HfZr7O16 (I-4m2) by r2SCAN meta-GGA → high-frequency dielectric constant 5.03, lowest zone-center optical phonon frequency 91 cm^-1, highest zone-centre phonon wavenumber with the longitudinal-optical (LO) correction 742 cm^-1, mean polar phonon frequency 104 cm^-1